DFT results

cubic boron nitride was studied in the RPA on formation and cohesion (on r2SCAN's orbitals), where its cohesive energy by the RPA equals 6.49 eV per atom and its formation energy by the RPA equals -1.31 eV per atom. As measured, it has a cohesive energy of 6.7 eV per atom (zincblende) and a formation enthalpy of -266.8 kJ/mol, or -1.383 eV/atom (cubic (c-BN), 298 K, fluorine combustion calorimetry). α-lithium aluminum hydride in P21/c, No. 14 was studied in DFT-r2SCAN, where its magnetic moment equals 0.00 μB per atom. The (2-1-13) surface of Mn3FeSi4 in R3 was studied in DFT-r2SCAN, where its surface energy equals 2.02 J/m². ZnSiN2 in I-42d was studied in DFT-r2SCAN, where its density equals 4.93 g/cm³, its energy above competing phases equals 7 meV/atom and its cohesive energy equals 4.89 eV/atom. Sr3Fe2O5 in Immm, No. 71 was studied in r2SCAN+U, where its bulk modulus equals 108 GPa. Within DFT-r2SCAN, HfZrCN in R3m, No. 160 is found to have a magnetic moment of 0.00 μB per atom. Within DFT-r2SCAN, Ca2H3Br in P-3m1, No. 164 is found to have a density of 3.01 g/cm³, an energy above competing phases of 14 meV/atom and a cohesive energy of 3.17 eV/atom. Within DFT-r2SCAN, Fe2AlB2 MAB phase (061) is found to have a surface energy of 2.40 J/m². LiGeBO4 (103) in I-4, No. 82 was studied in DFT-r2SCAN (remark: may be polar), where its surface energy equals 1.66 J/m². Within PBEsol+DMFT at 600 K with a fixed double counting, paramagnetic, Tm5Co2Ag in I4/mcm (remark: 4f levels left out; 4f moments left out) is found to have a paramagnet's gap by DMFT of 0.0 eV, a mass enhancement by DMFT of 1.09, an electronic heat capacity coefficient γ by DMFT, per formula unit of 17.6 mJ/(mol K²), a largest instantaneous local moment along one axis by DMFT of 1.42 μB and a paramagnet's largest lasting local moment along one axis by DMFT of 0.11 μB. sarcopside-type nickel phosphate in P21/c, No. 14 was studied in r2SCAN+U+rVV10, where its shear modulus equals 67 GPa and its Young's modulus equals 167 GPa. Within DFT-r2SCAN, ZrMn6Ga2Sn4 in P6/mmm, No. 191 is found to have a volume of 18.0 Å³ per atom. Within r2SCAN+rVV10, Sr2Cu(HSeO3)2(SeO3)2 in P-1, No. 2 is found to have a volume of 13.9 Å³ per atom. tricopper silicide in P63/mmc, No. 194 was studied in derived from r2SCAN and from the RPA on formation and cohesion (on r2SCAN's orbitals), where its heat of formation per volume by the RPA equals 0.29 kJ/cm³. Within r2SCAN+U, MnGa2F6 (101) in Pnma, No. 62 is found to have a surface energy of 0.39 J/m². Au2GeSeS2 in Cmc21, No. 36 was studied in r2SCAN+rVV10, where its formation energy equals -0.16 eV per atom. TcNi7 in Fm-3m, No. 225 was studied in OFR2, where its largest atomic moment equals 0.84 μB, its magnetisation equals 0.50 T, its size of the spin polarisation at Fermi level equals 24 % and its lead of parallel spins over the best other order equals 61 meV per magnetic atom. HfMoO4 (130) in Cmmm, No. 65 was studied in DFT-r2SCAN, where its surface energy equals 1.27 J/m². The (112) surface of Ni2O(SO4) in I41/amd was studied in r2SCAN+U, where its surface energy equals 0.85 J/m². Re3Co in P63/mmc, No. 194 was studied in DFT-r2SCAN, where its formation energy equals -0.01 eV per atom. SrFe2(P2O7)2 in P-1, No. 2 was studied in PBEsol+DMFT at 600 K, paramagnetic, where its largest instantaneous local moment along one axis by DMFT equals 4.76 μB, its paramagnet's largest lasting local moment along one axis by DMFT equals 4.70 μB and its gap of the paramagnet by DMFT equals 4.7 eV. Bi2Mg4O9 in P-3c1, No. 165 was studied in the RPA on the bulk modulus (on r2SCAN's orbitals), where its bulk modulus by the RPA equals 138.7 GPa. The (111) surface of V8N in P42/mnm was studied in DFT-r2SCAN, where its surface energy equals 2.98 J/m². Within PBEsol+DMFT at 600 K with a fixed double counting, paramagnetic, Ti4Ir3 in P-1, No. 2 is found to have a paramagnet's gap by DMFT of 0.0 eV, a mass enhancement by DMFT of 1.16, an electronic heat capacity coefficient γ by DMFT, per formula unit of 12.5 mJ/(mol K²), a largest instantaneous local moment along one axis by DMFT of 1.69 μB and a paramagnet's largest lasting local moment along one axis by DMFT of 0.28 μB.